Calculated properties

| crystal | system | method | remark | Bader charge of the Pd atom (defect charge +4) [e] |
|---|---|---|---|---|
| tetragonal perovskite lead titanium oxide | palladium at an interstitial site (Pd(i)) | r2SCAN meta-GGA | this charge state isn't settled | 0.93 |